Within DFT (r2SCAN), a random solid solution of Cu2Hg0.75Fe0.25SiS4 (Pmn2_1, No. 31) is found to have an E_form of -0.5 eV per atom.

Within r2SCAN+rVV10, the (100) surface of AuTe2F (Cm) (ending in Te over Au) is found to have a workfunction of 4.4 eV.

Within DFT (r2SCAN), the (100) surface of BaCu6As2 (P4/mmm) (ending in BaCu3 over Cu3As2) is found to have a workfunction of 3.2 eV.

Within DFT (r2SCAN), the (0001) face of neodymium zinc germanide Nd2Zn6Ge3 (P-62m, No. 189) (outermost layer Nd2Zn3, subsurface Zn3Ge3) is found to have a workfunction of 3.6 eV.